First-principles data

Calculations on KLi2Fe6Ge4 in P6/mmm with r2SCAN yield a volume of 16 A^3/atom.